{"compound": "AuAl2", "space_group": "Fm-3m", "system": "free-standing 1.7 nm thick (100) film, 11 atomic layers, both faces Al-terminated", "method": "PBEsol + non-self-consistent spin-orbit coupling on rescaled r2SCAN geometries", "electronic density of states at the Fermi energy, N(EF) [states/(eV atom)]": 0.409}
{"compound": "α-cristobalite SiO₂(101) with single silanols (one OH per surface Si) at 4.9 per nm²", "system": "reaction O-VO(OiPr)2* + H2O → O-V(OH)2(OiPr)2* (addition across a double bond; following O-H* + VO(OiPr)3 → O-VO(OiPr)2* + iPrOH; the grafted V is bonded to one O of the surface), surface supercell of 1.63 nm²", "method": "r2SCAN+rVV10", "remark": "not checked against measurements; a higher saddle may lie on the way", "forward reaction barrier from the adsorbed state [eV]": 1.01, "ΔETS with reactants at infinite separation as reference [eV]": 0.28, "reverse activation barrier Ea(rev) [eV]": 0.15}